- BaSrSiSe4 (P21/m), (011) surface: r²SCAN+rVV10 surface energy γ 0.4 J/m^2
- Zn2HgTe3 (Cc, monoclinic), (22-1) facet: r²SCAN+rVV10 surface energy γ 0.5 J/m^2